According to HSE06, Ba2CdBi2 intermetallic (Cmc21, No. 36) has a computed widest gap near the Fermi level of 0.496 eV and a computed gap between filled and empty levels of 0.496 eV.
According to PBEsol, Bi_{Te} in a sheet of WTe2 (tungsten telluride) (sublattice concentration 1/24) has a work function of 4.7 eV.
At the r2SCAN level, a neutral He interstitial in CuSeO4 (C2/c) (36-atom cell) shows a computed widest gap near the Fermi level of 1.540 eV and a computed gap between filled and empty levels of 1.540 eV.
At the r2SCAN level, Ga substituting for Ru in NbRu2Al (Fm-3m) (1 in 16) shows a density of states within about 0.4 eV of the Fermi level of 0.385 states/eV per atom.
According to r2SCAN, Si_{O} in tetragonal rutile VO2 (with 6.25% silicon) (remark: doubtful: the cell's symmetry or starting geometry may have kept it from a lower structure) has a density of states within about 0.4 eV of the Fermi level of 0.405 states/eV per atom, a spin polarisation near the Fermi level of 67.90 %, a net spin moment of the cell of 7.446 μB and a largest spin moment on one atom of 1.485 μB.
According to LDA, the (110) surface of LiTaCoAl intermetallic (F-43m, No. 216) (t_film = 16.6 Å) has a work function of 3.6 eV.
According to r2SCAN+D3(BJ), an atomically thin sheet of Te2O3F2 (P-1, No. 2) (N = 2 layers) has an electron affinity of 3.5 eV.
At the MACE-MPA-0 (machine-learned potential) level, NbPtCu intermetallic (P-6m2, No. 187) shows a shear modulus (Hill average) of 69.27 GPa, a Young's modulus (Hill average) of 188.4 GPa, an elastic constant C11 of 372.6 GPa, an elastic constant C12 of 198.1 GPa, an elastic constant C13 of 111.5 GPa and an elastic constant C33 of 426.5 GPa.
According to r2SCAN+SOC, the (100) surface of Sc2Pd2Ag (P4/mbm) (3.7 Å film) (remark: doubtful) has a density of states within about 0.2 eV of the Fermi level of 0.802 states/eV per atom.
According to HISS+SOC, the (010) surface of RuSeTe (P21/c, No. 14) (t_film = 12.3 Å) has a computed smallest direct gap of 1.571 eV.
According to r2SCAN, Cd4SSe2Te (R3m, No. 160) has a lattice constant a of 4.365 Å and a lattice constant c of 85.64 Å.
At the r2SCAN+D3(BJ)-ATM level, Mg_{Al} in Li5AlS4 (lithium aluminum sulfide) (P21/m, No. 11) (sublattice concentration 1/4) shows a substitution energy of 1.8 eV.
According to LDA, Sr_{K} in KNaHgTe2 (potassium sodium mercury telluride) (I-4m2, No. 119) (sublattice concentration 1/9) has a computed gap between filled and empty levels of 0.000 eV.
According to PBEsol, NbCrGaC (niobium chromium gallium carbide) (P63mc, No. 186) (remark: without LO-TO splitting) has a top optical phonon of 676 cm-1.
According to r2SCAN+rVV10, In4AlAs5 (indium aluminum arsenide) (I-4, No. 82) has an energy of formation of -0.4 eV/atom.
At the r2SCAN level, the (11-20) surface of Pb3Mg2S3Se2 (R3m, No. 160) (t_film = 6.0 Å) shows an ionization energy of 4.7 eV.